crystal; space group; case; method; remark; result
PtAlIn; #129; +0.75% [100] uniaxial strain; r2SCAN-L; -; volume per atom 19.7 Å³/atom
MgMnBr6; P312; -; AM05; doubtful: the gap is so narrow that the bands may be inverted; orientationally averaged effective hole mass (harmonic average) 0.575 m₀